First-principles data

We ran ωB97M-V/SMD//B3LYP-D4 on the second transition state in the aqueous cleavage of the Zn-O bond of Zn(OH)(H2O)2-OIn(OH)2(H2O) (a cluster model of an oxide of In, Ga, Zn or Sn, such as IGZO or ITO) by oxalic acid (3 further explicit waters, etchant at 1 mol/L, a path on which the metal first binds the new group; at this point: Zn-O forms) and found that its Zn-O Wiberg bond order (bond to the leaving group) is 0.16.